Formula, System, Method, Remark, Emission peak if radiative (hole capture at charge 0) [eV]
zinc-blende ZnS, Mo_Zn, r2SCAN with HSE06 band edges, such peaks were too low in GaN, 1.66